Computed values

monoclinic Bi4 I1 O4 Sb1 in C2/m, no. 12; DFT-r2SCAN; electronic DOS in a window of about ±0.2 eV centered on the Fermi energy: 0.034 states/eV per atom
rhombohedral Al1 Ga3 In3 Sb7 in R3m, no. 160, -2% strain applied along the [0001] axis; DFT-PBE; strain energy: 3.117 meV per atom; applied uniaxial stress (σ > 0 for tension): -1.479 GPa
monoclinic ordered As₂S₁.₅Te₁.₅ in C2/m, no. 12, lattice fixed to that of Sb₄S₃Te₃; DFT (LDA); electronic DOS in a window of about ±0.2 eV centered on the Fermi energy: 0.066 states/eV per atom
BAlAsSb in Pmm2; PET-OMAD-S (machine-learned potential); V/N: 20.3 Å³ per atom